Computed values

Formula; System; Functional; Remark; Water coverage [H2O per nm²]
(112) surface of tetragonal (P42/nmc) Hf0.5Zr0.5O2; indexed on the primitive cell, with water at a chemical potential of -1.0 eV from a free molecule's energy at 0 K, lowest termination found; r2SCAN+rVV10; not checked against measurements; 8.2
the (001) surface of non-polar orthorhombic (Pbcn) HfO2; with water at a chemical potential of -1.0 eV from a free molecule's energy at 0 K, lowest termination found; r2SCAN+rVV10; not checked against measurements; 7.2